DFT results

Q: What does r2SCAN give for Hf2Nb2N3 (space group R-3m) (no spin)?
A: The density is 11.06 g/cm³, the cohesive energy is 7.17 eV/atom and the states at Fermi level is 0.26 per eV per atom.

Q: What does r2SCAN give for KPbIF4 (space group I4mm)?
A: The formation energy is -2.21 eV per atom.

Q: What does r2SCAN give for Cr3GeC (space group Cmcm)?
A: The density is 6.77 g/cm³, the energy above competing phases is -6 meV/atom, the cohesive energy is 4.43 eV/atom and the states at Fermi level is 0.45 per eV per atom.

Q: What does r2SCAN give for CaFeN2 (space group P-1)?
A: The net magnetic moment is 0.00 μB per atom.